(211) C2NiTm surface (Amm2), spin-unpolarized
functional: r2SCAN meta-GGA
γ_surf: 1.86 J/m^2

CaMn3Al9 (C2/m)
functional: r2SCAN meta-GGA
elongation of the Wulff polyhedron: 1.07
degree of flatness of the equilibrium particle shape: 1.02
dominant facet family's share of the equilibrium crystal shape (ECS) area: 30 %
average surface energy of the equilibrium crystal shape: 1.30 J/m^2
5 nm particle formation energy: -0.105 eV atom⁻¹
Wadell sphericity of the Wulff polyhedron: 0.95

(301) FeB-type BTi surface
functional: r2SCAN meta-GGA
electron work function: 4.09 eV

Sc4Ti3O12 (P-1), interstitial H
functional: the study of a defect in HSE06 (with r2SCAN's lattice and size correction)
HSE06 defect acceptor level above the VBM: 4.01 eV
depth of the deepest CTL from the closest band edge (HSE06 hybrid functional): 0.85 eV
H_i donor depth below the CBM, calculated with the HSE06 hybrid functional: 0.85 eV
HSE06 formation energy of H_i⁺ at the VBM (H2 gas reference): -2.07 eV

Ga4PbSb2Te (I-42m)
functional: r2SCAN+rVV10
E_f: -0.13 eV atom⁻¹

(101) AsCaPd surface (Pnma)
functional: r2SCAN meta-GGA
γ_surf: 0.76 J/m^2

ZnSc2S4 (Fd-3m)
functional: r2SCAN meta-GGA
lowest energy change on exchanging the positions of two dissimilar atoms: 1.62 eV

Ir8As23P (Pm), (010) surface
functional: r2SCAN meta-GGA
remark: may be polar
γ_surf: 1.24 J/m^2

(111) Heusler AlNi2Sc surface, spin-unpolarized
functional: DFT (PBEsol)
γ_surf: 1.93 J/m^2

Co2Ni3 (I4/mmm)
functional: r2SCAN meta-GGA
shear modulus G: 95 GPa
tensile modulus: 251 GPa
measured: Co0.4Ni0.6 (alloy, Fm-3m): Young's modulus 199.07 GPa (film, electrodeposited)

LaNi2Si (Cmcm)
functional: r2SCAN meta-GGA
ρ_calc: 6.87 g/cm³
energy above the lowest-energy combination of other phases: 40 meV/atom
cohesive energy of the solid: 5.10 eV atom⁻¹
DOS(E_F): 0.67 per eV per atom

Ir2TiV (Cmcm)
functional: r2SCAN meta-GGA
ρ_calc: 14.01 g/cm³
energy above the lowest-energy combination of other phases: -8 meV/atom
cohesive energy of the solid: 6.68 eV atom⁻¹
DOS(E_F): 0.54 per eV per atom

(221) B2Ta3 surface (P4/mbm)
functional: DFT (PBEsol)
γ_surf: 3.66 J/m^2

AuO6Sm3 (P-1)
functional: HSE06 hybrid DFT
remark: 4f levels left out
computed minimum vertical gap between the valence and conduction bands: 3.49 eV

In2O2Y5 (Imma)
functional: r2SCAN+rVV10
volume: 23.4 A^3/atom

Ba2Mg2O11P2Se (P21/c)
functional: r2SCAN meta-GGA
E_f: -2.70 eV atom⁻¹